Computed values

With LAK on r2SCAN geometries, we obtain for an O atom (bonded to 2 In and 1 Ga; 2.79 Å from the defect) at an O vacancy (charge 0; the missing O was bonded to 2 Ga and 1 Zn; nearest metals Ga at 1.4 Å, Ga at 1.6 Å, Zn at 2.2 Å, Ga at 3.3 Å and In at 3.3 Å) in amorphous InGaZnO4 with a low mass density of 5.24 g cm⁻³ (remark: such values missed their lab check; a learned potential made the glass) a quadrupole coupling C_Q of ¹⁷O of 4.89 MHz.